Computed values

HSE06 band edges on the r2SCAN+rVV10 line-up gives a short-circuited SrRuO3/PbTiO3/SrRuO3 (001) capacitor with a tetragonal P4mm film and RuO2-terminated electrodes (17 cation layers, PbO-terminated, -2% biaxial strain, cubic perovskite SrRuO3 strained to match the film, abrupt interfaces, single domain) (remark: this method missed its lab check; sensitive to spin; carriers spilled into the film in r2SCAN+rVV10, so barriers and fields reflect a pinned band edge, not the interface) a φ_Bn at the interface where P points from the electrode into the film of 2.06 eV, a φ_Bn at the interface where P points from the film into the electrode of 0.21 eV, a p-type SBH (polarization away from the interface) of 0.91 eV and a Schottky barrier for holes Φ_Bp (P toward the contact) of 2.75 eV.

DD-PBE0 on HSE06 geometries gives a vacancy of O in HfSiO4 [I41/amd] (charge -3, spin 1/2, about Cs symmetry, nucleus: Hf with 7 O at 2.09 to 2.38 Å and 1 Hf at 3.06 Å, 3.06 Å from the atom with the most spin) (remark: the state is in doubt) a spin density integrated over the atom's Voronoi cell of 0.075 electrons.

DFT (LDA) gives wz-GaN:Li,Ta with 8.33% Li and 8.33% Ta as percentages of all cation sites (unstressed single-domain crystal, disorder represented by a single Ga40Li4Ta4N48 quasirandom cell) (remark: not checked against measurements) an elastic constant C11 of 307 GPa, an elastic constant C12 of 131 GPa, an elastic constant C13 of 96 GPa, an elastic constant C33 of 290 GPa and an elastic constant C44 of 81 GPa.

r2SCAN-D4/SMD//B3LYP-D4 with 12 explicit outer waters predicts that the reaction of aqueous [PbCl(H2O)3]⁺ with Cl⁻ yielding dissolved [PbCl2(H2O)] plus 2 H2O (remark: the same calculation in ωB97M-V/SMD missed its lab check; the method's mean absolute error on like measurements is 1.9 log units) has a log K for binding at 25 °C of -2.4.

RPBE//r2SCAN+rVV10 gives the removal of one surface atom as SnF4(g) on fluorinated rutile SnO2 (110) facet (initially 4.7 bridging and 4.7 terminal F/nm²) at a surface uptake of 3.1 HF/nm² (lateral cell area of 1.29 nm²) (remark: not checked against measurements; a rebuilt layer, which a real surface needn't reach; an upper bound; sensitive to the slab's thickness) an E_rem, lowest value among the sites found, any ligands sourced from the surface of 0.28 eV.

scalar-relativistic r2SCAN predicts that an isolated S⁰–Ta⁰ atom pair (lowest unrestricted SCF solution located) has an expectation value of S² at a separation of 0.25 Å of 0.75, an expectation value of S² at a separation of 0.3 Å of 0.75, an expectation value of S² at a separation of 0.35 Å of 0.76, an expectation value of S² at a separation of 0.4 Å of 0.76, an expectation value of S² at a separation of 0.45 Å of 0.76 and an expectation value of S² at a separation of 0.5 Å of 0.75.

PBE0-D3(BJ)//ωB97X-D3(BJ) gives the gas-phase ion-pair formation e⁻ + Rh(thd)(CO) → Rh(CO)⁺ + thd⁻ + e⁻ (thd: 2,2,6,6-tetramethyl-3,5-heptanedionato) (remark: not checked against measurements) a 0 K thermochemical threshold energy of 8.53 eV.

DFT (PBEsol) gives a freestanding [111]-oriented nanowire, 1.25 nm in diameter, of Pt [Fm-3m, no. 225] (55 atoms per period) a fraction of bulk bonds broken in the ideal cut (bond cutoff 3.32 Å) of 22 % and a fraction of undercoordinated atoms in the ideal bulk-cut structure of 65 %.